DFT results

the reaction Ru(EtCp)* + O* → Ru* + cyclo[C(CH2CH3)CHCH(O)CHCH]* on Ru(10-11) was studied in RPBE//rev-vdW-DF2 (remark: this method puts whole depositions too far uphill), where its reaction energy (each species adsorbed separately) equals 1.75 eV.